Measurements on Mg2GeO4 (spinel, Fd-3m) find an optical gap of 5.1 eV (film, spectroscopic ellipsometry). r²SCAN predicts that γ-Mg2GeO4 has a calculated smallest direct gap of 4.048 eV.